First-principles data

- Ba₂₄O₇₂Pt₃SnTi₂₀ (P3m1, no. 156): DFT (r2SCAN) enthalpy of formation -3.2 eV per atom
- Fe3Ir2 (C2/m), (110) surface: DFT (r2SCAN) surface formation energy 2.6 J/m²
- La3Ni2Cu3 (Cmcm): r²SCAN+rVV10 modulus of rigidity 17 GPa, tensile modulus 46 GPa
- Y-Pd-Ga compound YPd₃Ga₂ (P6/mmm, no. 191), neutral Ga vacancy defect: DFT (r2SCAN) net moment change per monovacancy (ΔM_vac) 0.00 μB
- Ba3ZrTi2O9 (P63/mmc): DFT (r2SCAN) enthalpy of formation -3.5 eV per atom
- Ge₂SbTe₄ (C2/m, no. 12): r²SCAN+rVV10, with faces that a learned potential relaxed and DFT didn't E_f (5 nm NP, from slabs relaxed by MLIP, not DFT) 0.070 eV per atom
- Cd₂TiO₄ (cadmium titanium oxide) (Pbam, no. 55), (010) surface: DFT (r2SCAN) surface formation energy 1.1 J/m²
- Sc-Rh-Al compound Sc₅Rh₂Al₄ (Pbam, no. 55), (021) surface: DFT (r2SCAN) surface formation energy 1.6 J/m²
- Ti₇MoN₈ (titanium molybdenum nitride) (Fm3̄m, no. 225): r²SCAN+rVV10 bulk elastic modulus 311 GPa
- TlAsO2 (Pbcm): hybrid DFT (HSE06) computed band-gap energy 3.5 eV
- Hf6Zr3N (Cmc21), (010) surface: r²SCAN+rVV10 surface formation energy 2.2 J/m²
- In2SbP (P-4m2): hybrid DFT (HSE06) computed E_g (direct) 0.33 eV
- BCuHg₂Se₄ (I4̄, no. 82): hybrid DFT (HSE06) computed E_g (direct) 0.76 eV, computed band gap in the presence of spin-orbit coupling 0.67 eV, crystallographic density D_x 7.30 g cm⁻³, E_hull (compound itself excluded from the hull) 25 meV/atom
- Ir-Be-Al compound Ir₂BeAl (Fm3̄m, no. 225), (110) surface: RPBE CO adsorption energy (RPBE) -2.072 eV
- chalcopyrite GeMgP₂: hybrid DFT (HSE06) computed band-gap energy 2.1 eV [observed: GeMgP2 (sphalerite, F-43m): band gap = 2.0 eV]
- Mn5Rh (Cmmm): DFT (r2SCAN) modulus of rigidity 67 GPa, tensile modulus 165 GPa